Calculated properties

Calculations on Ti4TaIn3 (I4/mmm) with r2SCAN yield an ε$_2$^inter(0.5 eV) of 52, an ε$_2$^inter(0.75 eV) of 40, an ε$_2$^inter(1 eV) of 35, an ε$_2$^inter(1.25 eV) of 36, an ε$_2$^inter(1.5 eV) of 34 and an ε$_2$^inter(2 eV) of 27.
Calculations on Mg3MoPd12 (P4/mmm) with r2SCAN yield an ε$_2$^inter(0.5 eV) of 103, an ε$_2$^inter(0.75 eV) of 81, an ε$_2$^inter(1 eV) of 56, an ε$_2$^inter(1.25 eV) of 41, an ε$_2$^inter(1.5 eV) of 35 and an ε$_2$^inter(2 eV) of 20.
With r2SCAN, we obtain for LaPdZn11 (C2/m) an ε$_2$^inter(3 eV) of 11 and an ε$_2$^inter(5 eV) of 5.9.
Calculations on Er$_3$Ni$_6$Al$_2$ (Im$\bar{3}$m) with r2SCAN yield an ε$_2$^inter(3 eV) of 9.6 and an ε$_2$^inter(5 eV) of 6.3.
With r2SCAN, we obtain for SrPd$_6$SiAs$_3$ (P$\bar{6}$m2) an ε$_2$^inter(0.5 eV) of 76, an ε$_2$^inter(0.75 eV) of 55, an ε$_2$^inter(1 eV) of 37, an ε$_2$^inter(1.25 eV) of 33, an ε$_2$^inter(1.5 eV) of 24 and an ε$_2$^inter(2 eV) of 14.
With r2SCAN, we obtain for BaCd (Pm-3m) an ε$_2$^inter(0.5 eV) of 32, an ε$_2$^inter(0.75 eV) of 31, an ε$_2$^inter(1 eV) of 25, an ε$_2$^inter(1.25 eV) of 12, an ε$_2$^inter(1.5 eV) of 8.3 and an ε$_2$^inter(2 eV) of 13.
With r2SCAN+rVV10, we obtain for Y$_8$Sb$_3$AsTe$_4$ (R$\bar{3}$m) an ε$_2$^inter(3 eV) of 7.3 and an ε$_2$^inter(5 eV) of 10.
Calculations on PtCuZn$_2$ (I4/mmm) with r2SCAN yield an ε$_2$^inter(0.5 eV) of 34, an ε$_2$^inter(0.75 eV) of 31, an ε$_2$^inter(1 eV) of 36, an ε$_2$^inter(1.25 eV) of 23, an ε$_2$^inter(1.5 eV) of 15 and an ε$_2$^inter(2 eV) of 8.8.